Simulation summary

According to HSE06, TlCsO<sub>2</sub> [R-3m, #166] ((0001) in-plane biaxial strain of -2.25%, no out-of-plane cell relaxation) has a calculated smallest direct gap of 2.533 eV.
At the rVV10 level, VTiBr<sub>6</sub> [P-31m, #162] shows a shear modulus (Hill average) of 8.80 GPa, a Young's modulus (Hill average) of 22.65 GPa, an elastic constant C11 of 28.83 GPa, an elastic constant C12 of 8.47 GPa, an elastic constant C13 of 6.13 GPa and an elastic constant C33 of 70.24 GPa.
According to MACE-MPA-0 (machine-learned potential), NiBa [P6<sub>3</sub>/mmc, #194] has a shear modulus (Hill average) of 13.52 GPa, a Young's modulus (Hill average) of 35.71 GPa, an elastic constant C11 of 52.23 GPa, an elastic constant C12 of 23.98 GPa, an elastic constant C13 of 18.44 GPa and an elastic constant C33 of 75.43 GPa.
At the PET-MAD-S 1.6 (machine-learned potential) level, Zn<sub>2</sub>Cd<sub>2</sub>Se<sub>3</sub>Te [C2, #5] shows a formation energy of -0.7 eV per atom.
According to r²SCAN, CsSiS<sub>3</sub> [P-1, #2] (uniaxial [100] strain of +1.5%) has a longest distance from S to its first shell of neighbours of 2.428 Å and a mean transverse strain of -0.506 %.
According to GW (G0W0 from r2SCAN), Li<sub>2</sub>SrSiSSe<sub>3</sub> [Cm, #8] has a calculated smallest direct gap of 3.740 eV.
According to HSEsol, WTa<sub>2</sub>SiC<sub>4</sub> [P3m1, #156] has a density of states within about 0.2 eV of the Fermi level of 0.346 states/eV per atom.
According to MACE-MPA-0 (machine-learned potential), InRh<sub>2</sub>Fe [Fm-3m, #225] has a lowest optical phonon at the zone centre (negative if imaginary) of 142.8 cm⁻¹.
At the optB86b-vdW level, TeSe<sub>2</sub> [C2, #5] (remark: doubtful: it relaxed to a cell whose proportions differ from the given one's by over 8%) shows a lowest optical phonon at the zone centre (negative if imaginary) of 94.49 cm⁻¹.
According to vdW-DF3-opt2, Al<sub>5</sub>Hf [Cmmm, #65] has a formation energy of -0.2 eV per atom.
According to PBEsol+DMFT, Fe2Ga2S5 [P-3m1] (+2.4% uniaxial strain along [11-20], other dimensions held) (remark: not the ground state) has a largest lasting moment of a d shell in the paramagnet of 3.780 μB and a largest instantaneous moment of a d shell of 3.815 μB.
At the HSE06 level, CaLaAl2Si2 [P-3m1] shows an elastic constant C33 of 74.46 GPa, an elastic constant C44 of 51.09 GPa, a Poisson's ratio (Hill average) of 0.202, a longitudinal speed of sound in a polycrystal of 6.153 km/s, a transverse speed of sound in a polycrystal of 3.761 km/s and an elastic Debye temperature of 437.5 K.
According to HSE06+D3, cubic SrCl<sub>2</sub> (uniaxial [110] strain of -0.8%) has a density of 3.115 g/cm³, a mean distance to the nearest neighbour of 3.008 Å, a shortest distance from Cl to its first shell of neighbours of 3.008 Å, a longest distance from Cl to its first shell of neighbours of 3.025 Å and a mean transverse strain of 0.293 %. Measurements on unstrained SrCl2 (cubic, Fm-3m) find a density of 3.052 g/cm³ (298 K).
According to HSE06, SrMgZn3 [I-4m2] (remark: doubtful: it includes the strain energy of another functional's geometry) has a formation energy of -0.2 eV per atom.
At the r²SCAN level, SnLi<sub>2</sub>GeSe<sub>4</sub> [Cm, #8] shows a highest zone-centre vibration of the computed cell of 340.9 cm⁻¹.
According to GFN1-xTB (tight binding), A15 W (uniaxial [110] strain of +1%) has an energy relative to the unstrained cell of 0.616 meV/atom and a uniaxial stress, positive in tension of 1.151 GPa.